DFT results

monoclinic AlYSe3 (space group P21/c), gap: HSE06, wavelength: 589, thickness: 500 by r2SCAN with independent particles and HSE06's gap, at 589 nm => refractive index at 589 nm, if that lies below the direct gap 2.55, birefringence at 589 nm, if that lies below the direct gap 0.012
triclinic Pb2P2O7 (space group P-1), gap: HSE06, wavelength: 589, thickness: 500 by r2SCAN with independent particles and HSE06's gap, at 589 nm => refractive index at 589 nm, if that lies below the direct gap 1.90, birefringence at 589 nm, if that lies below the direct gap 0.023
hexagonal MnCsF3, gap: HSE06, wavelength: 589, thickness: 500 by r2SCAN+U with independent particles and HSE06's gap, at 589 nm => refractive index at 589 nm, if that lies below the direct gap 1.57, birefringence at 589 nm, if that lies below the direct gap 0.002
delafossite CuInO2 (space group R-3m), gap: HSE06, wavelength: 589, thickness: 500 by r2SCAN with independent particles and HSE06's gap, at 589 nm => refractive index at 589 nm, if that lies below the direct gap 2.15, birefringence at 589 nm, if that lies below the direct gap 0.195